- manganese at the symmetric [-111] tilt boundary Σ7 (321) of bcc molybdenum, substituted for Mo, areal solute concentration 5.38 atoms/nm²: DFT (r2SCAN) (remark: the solute changed the boundary's structure) d_min(Mn-Mo) 2.40 Å, minimum Mn-Mn internuclear distance 2.73 Å, net atomic charge of the Mn solute from Bader analysis -0.12 e, expansion normal to the boundary relative to the clean boundary -0.27 Å